Calculated properties

With PBE+U, we obtain for VNb2TaO10 (Pm, monoclinic) (at 4.5 GPa) a harmonic average of the effective mass of holes over crystal directions of 2.182 m_0.